DFT results

| crystal | case | theory | remark | core-level Si 2p binding-energy shift (relative to the same atom without the defect) [eV] |
|---|---|---|---|---|
| SiO2 film on (11-20)-oriented 4H-SiC | Si atom (bonded to 2 O at 1.63 to 1.77 Å and 2 C at 1.86 to 1.88 Å; 3.2 Å from the defect's centre; 0.7 Å into the 4H-SiC from the interface) at a Si vacancy (charge +1; spin moment 1 μB; 0.7 Å into the 4H-SiC from the interface) in a stack | r2SCAN ΔSCF on HSE06 geometries | atoms' shifts narrowly missed their lab check; one small model of the interface; the mean of any spin-split line; includes a wider rearrangement of the stack; atoms move off their sites; the frozen core made Si's shifts 12% too large in test molecules | 1.65 |
| SiO2-covered Si(111) | Si atom (bonded to 4 Si at 2.33 to 2.36 Å; 2.6 Å from the defect's centre; 7.9 Å into the Si from the other interface) at interstitial H (charge -1; 8.5 Å into the Si from the interface) in a stack | HSE06 ΔSCF | atoms' shifts narrowly missed their lab check; one small model of the interface; the frozen core made Si's shifts 12% too large in test molecules | -0.57 |